Calculations on an O atom (bonded to 3 In and 1 Ga at 1.83 to 2.61 Å) in amorphous InGaZnO4 of low density (5.24 g/cm³) (defect-free, quenched sample 8) with HSE06 on r2SCAN geometries (remark: such values missed their lab check; a learned potential made the glass) yield a ¹⁷O quadrupole coupling constant (C_Q) of -2.80 MHz.